## aluminum(III) oxide (Pna21, no. 33), (011) slab
r²SCAN results
remark: may be polar
surface energy: 1.56 J/m²
expt.: Al2O3 (phase not stated): mean surface energy 0.9 J/m²

## NaInSe2 (I41/amd)
r2SCAN+rVV10 results
density: 5.18 g/cm³
energy above competing phases: 56 meV/atom
cohesive energy: 3.25 eV/atom

## NiPd2Cu (Fm-3m, no. 225)
r²SCAN results
largest atomic moment: 1.06 μB
magnetisation: 0.31 T
size of the spin polarisation at Fermi level: 77 %
lead of parallel spins over the best other order: 8 meV per magnetic atom

## Ca2LuBe2Si3 (Cmcm, no. 63)
GGA-PBEsol results
shear modulus: 53.6 GPa
Young's modulus: 127 GPa